PBEsol run on rhombohedral C2InKO6 (space group R-3), biaxial ε_∥ = +1.6%, (0001) plane finished: lowest q = 0 optical phonon frequency ν_opt (minus sign if imaginary) = 108.1 cm-1, mean high-frequency relative permittivity = 2.807, directionally averaged long-wavelength refractive index = 1.675, optical birefringence (extraordinary minus ordinary) = -0.269
HSE06 run on rhombohedral Se3Ti2 (space group R-3c), +1% biaxial (0001) strain at constant perpendicular cell length (remark: doubtful) finished: calculated smallest valence-to-conduction band gap at the same k-point = 1.010 eV
HSE06 run on orthorhombic AlTi3Zn2 (space group Cmmm) finished: calculated E_g = 0.00 eV
r2SCAN+D3(BJ)-ATM run on trigonal CaO8PdV2 (space group P-3) finished: enthalpy of formation = -2.14 eV/atom